Calculated properties

Calculations on the (110) surface of AgZn4 [I4/m] (4.3 Å film) with DFT (r2SCAN) yield a workfunction of 4.3 eV.

Calculations on a (110)-oriented surface of MgZrRhIn [F-43m, no. 216] (11.6 Å film) with DFT (r2SCAN) yield a workfunction of 3.9 eV.

Calculations on a (110)-oriented surface of ZrAu2Ga [Fm-3m, no. 225] (9.3 Å film) with PBEsol+SOC yield a workfunction of 4.8 eV.

Calculations on the neutral point defect Ta_Zr in a sheet of Zr2TaS6 (27-atom cell) with WC (remark: doubtful: the cells may differ in a second way, such as a distortion that only some of them made, so their differences needn't come from the stated change) yield a workfunction of 5.5 eV.

Calculations on the (11-20) surface of LaPdP [P63/mmc] (8.5 Å film) with DFT-PBEsol (remark: doubtful) yield a workfunction of 3.3 eV.

With rev-vdW-DF2, we obtain for a (110)-oriented surface of Zr2AsN [P4/mmm, no. 123] (7.6 Å film) a workfunction of 3.8 eV.

Calculations on the point defect As_S (site 2 of 3) in a sheet of WMoS3Se (8.33% As) with DFT (r2SCAN) (remark: doubtful) yield a workfunction of 5.6 eV.

With r²SCAN+rVV10, we obtain for a (010)-oriented surface of Ti3Ir2NiIn2Al [Amm2, no. 38] (19.0 Å film) a workfunction of 4.5 eV.

With hybrid DFT (HSE06), we obtain for a (100)-oriented surface of SrRh2Ga2 [I4/mmm, no. 139] (8.6 Å film) a workfunction of 3.5 eV.

With DFT-PBEsol, we obtain for a (100)-oriented surface of NiAu5 [C2/m, no. 12] (13.1 Å film) a workfunction of 5.2 eV.

With r²SCAN+rVV10, we obtain for a (010)-oriented surface of PdNiSn4 [P2_1/c, no. 14] (13.9 Å film) a workfunction of 4.3 eV.

Calculations on a 2D form of NbWS3Se [P2_1/m, no. 11] (2 layers) with rVV10 yield a workfunction of 5.7 eV.

With DFT-PBEsol, we obtain for a (100)-oriented surface of Ir8Rh2Co [C2/m, no. 12] (13.2 Å film) a workfunction of 5.0 eV.

With DFT (r2SCAN), we obtain for a (11-20)-oriented surface of Ta4C2SbAs [P-6m2, no. 187] (8.3 Å film) a workfunction of 4.3 eV.

Calculations on a film with its surfaces parallel to the (100) planes of SrMgAg (about 8 Å thick (on the ordered crystal's own axes), with Pt for the outermost Ag) with DFT (r2SCAN) yield a workfunction of 3.4 eV.

With r²SCAN+D3(BJ), we obtain for a sheet of Cu2VS4 [P-42m] (2 layers) a workfunction of 6.1 eV.